* gas-phase dissociation Ru(CO)3(CNMe) → Ru(CO)2(CNMe) + CO, CNMe: methyl isocyanide: B2GP-PLYP-D3(BJ)//ωB97X-D3(BJ) (remark: not checked against measurements) dissociation energy at 0 K 1.87 eV
* cubic rocksalt (B1) AlN with 8.33% gallium substitution on the cation sublattice, stress-free, one quasi-random Al44Ga4N48 cell: DFT (PBEsol) (remark: the same calculation in r2SCAN+rVV10 missed its lab check) relative energy with respect to the wurtzite phase 276.6 meV per formula unit
* Si0.5Ge0.5(100)-(2×1), with one H on each dimer atom, then modified (H replaced by F: 1.6 per nm²), recoil ejection of SiF from the surface, kick along the outward normal to the group SiF as a whole, which has 3 Si-Ge bonds to the surface and whose Si lies 1.53 Å below the highest atom, 1.22 nm² cell at 0 K: HSE06 on r2SCAN geometries (remark: not checked against measurements) neutral SiF removal energy at frozen geometry 5.92 eV
* hydroxylated monoclinic ZrO₂(-111) surface bearing 4.5 bridging OH/nm², after 1.5 OH/nm² were substituted by F, reaction OH(surface) + HF(g) → F(surface) + H2O(g), 1.33 nm² cell: r2SCAN+rVV10 (remark: not checked against measurements) mean reaction energy between zero coverage and this coverage -0.56 eV, average ΔE of reaction over the coverage range from 0.8 per nm² to the present coverage -0.57 eV
* amorphous InGaZnO4 of low density (5.24 g/cm³), O atom (neighbours Ga at 1.96 Å (which has 5 O), In at 2.07 Å (5 O), In at 2.08 Å (4 O); 3.39 Å from the defect) at an O vacancy (charge +1; the missing O was bonded to 2 In and 1 Ga; nearest metals In at 1.9 Å, In at 2.0 Å, Ga at 2.1 Å, Ga at 2.9 Å and In at 3.5 Å): HSE06 on r2SCAN geometries (remark: a learned potential made the glass; this form is never the stable one in HSE06) l = 0 component of the spin population in the atom's PAW augmentation sphere 0.008 electrons, p-orbital spin population in the atom's PAW sphere 0.055 electrons
* amorphous Ta₂O₅ surface bearing 4.7 OH groups per nm², reaction Mo(C6H6)2 → Mo(C6H6)* + C6H6, 1.27 nm² cell: rev-vdW-DF2//r2SCAN+rVV10 (remark: r2SCAN+rVV10 missed its lab check on barriers; a lower path may exist; a structure isn't fully relaxed; one patch of a glass that a learned potential made; the products lie above the transition state; the slab has a lower form) transition-state energy relative to the adsorbed state 1.73 eV, ΔE‡ relative to the separated reactants 0.75 eV
* dried amorphous SiO₂ surface exposing strained Si sites (free OH density 1.4 nm⁻²), MoOCl4 adsorbed, 1.45 nm² cell: transition-state theory on ωB97M-V//r2SCAN+rVV10 (remark: not checked against measurements; one patch of a glass that a learned potential made; the slab has a lower form) Arrhenius E_des for intact molecular desorption at 250 °C 0.78 eV, log10 of the molecular desorption rate constant in s⁻¹ at 150 °C 8.2, log10 of the molecular desorption rate constant in s⁻¹ at 250 °C 10.0, log10 of the molecular desorption rate constant in s⁻¹ at 350 °C 11.2, log10 of the molecular desorption rate constant in s⁻¹ at 450 °C 12.0
* Pca2₁ ZrO₂ with 12.5% Ga on cation sites, compensated by vacancies on 3.12% of O sites, (111) film at +2% biaxial strain, one quasi-random Zr28Ga4O62 cell: r2SCAN+rVV10 (remark: not checked against measurements; the polar phase is strongly distorted) unit-cell edge length a 5.294 Å, unit-cell parameter b 5.056 Å, unit-cell dimension along the c axis 5.135 Å